Computed values

The (110) surface of Y2ScZn [P4mm] (12.1 Å film) was studied in r2SCAN-L (remark: doubtful: it includes the strain energy of another functional's geometry), where its surface energy per unit area equals 1.05 J m⁻². F$_{\mathrm{S}}$ in ordered Ti$_2$CS$_{0.5}$Se$_{0.5}$ [P$\bar{6}$m2] (sublattice concentration 1/4) was studied in r2SCAN+SOC, where its substitutional energy equals -0.75 eV. Within r2SCAN meta-GGA, InGa2Al2As5 [Cm] is found to have a D$_{calc}$ of 5.814 g/cm^3, an average nearest-neighbour interatomic distance of 2.639 angstrom, an a of 12.65 angstrom, a b-axis lattice constant of 3.799 angstrom, a c of 9.384 angstrom and a conventional unit-cell parameter β of 120.1 deg. Within PET-OMat-S (machine-learned potential), Pd$_{\mathrm{Au}}$ (site 1 of 3) in Al$_3$Au$_4$La$_2$Si [P$\bar{4}$m2] (sublattice concentration 1/16) is found to have a substitutional energy of -0.26 eV.